First-principles data

LAK run on Al6Te3SeS2, sheet (remark: doubtful: it includes the strain energy of another functional's geometry) finished: formation energy from the elements = -0.59 eV/atom
PET-MAD-S 1.6 (machine-learned potential) run on HgZn₂SeTe₂ [Imm2] finished: formation energy from the elements = -0.50 eV/atom